Crystal	Symmetry	System	Functional	Remark	Result
4H-SiC	-	tellurium–vacancy defect pair (Te_Si–V_Si), at the lowest point of the migration energy curve	DFT (PBEsol)	a rival form or path lies close; not checked against measurements	relaxation volume (charge +1, Fermi level at the valence band top) -1.2 Å³; relaxation volume (charge +1, Fermi level at the conduction band bottom) -1.0 Å³
monoclinic Ga2O3	-	nitrogen incorporated on the oxygen sublattice, lowest formation energy configuration for each q	r2SCAN meta-GGA	not checked against measurements	relaxation volume (charge -1, Fermi level at the valence band top) 3.9 Å³; relaxation volume (charge -1, Fermi level at the conduction band bottom) -3.3 Å³; slope of the formation energy with tensile biaxial strain in the (001) plane (charge -1, Fermi level at the valence band top) -71 meV/%; slope of the formation energy with tensile strain under uniaxial stress along [100] (charge -1, Fermi level at the valence band top) -32 meV/%
GaN	-	nickel incorporated on the gallium sublattice, lowest formation energy configuration for each q	r2SCAN meta-GGA	not checked against measurements	relaxation volume (charge -1, Fermi level at the valence band top) 1.1 Å³; relaxation volume (charge -1, Fermi level at the conduction band bottom) -4.6 Å³; slope of the formation energy with tensile biaxial strain in the (001) plane (charge -1, Fermi level at the valence band top) -7 meV/%; slope of the formation energy with tensile strain under uniaxial stress along [100] (charge -1, Fermi level at the valence band top, minimum over orientations) -10 meV/%; slope of the formation energy with tensile strain under uniaxial stress along [100] (charge -1, Fermi level at the valence band top, maximum over orientations) 13 meV/%
Au	Fm-3m	Cu on Au's site	r2SCAN meta-GGA	-	relaxation volume (216-site supercell) -5.4 Å³; distance from the defect atom to the nearest Au atom 2.86 Å; Bader charge of the Cu defect atom 0.44 e